First-principles data

GaAl5P5Sb (#156) | MS2 | theoretical smallest direct gap 0.661 eV
Sr2UCu2S5 (#12), +3% uniaxial strain parallel to [001] | HSE06 | maximum site-projected spin moment 1.878 μB
Zr3C2 (#127) | r²SCAN | density of states within about 0.2 eV of the Fermi energy 0.559 states/eV per atom
CdSn4S2Te3 (I4/mmm), on the lattice of PbSn4S2Te3 | BEEF-vdW | density of states within about 0.2 eV of the Fermi energy 0.248 states/eV per atom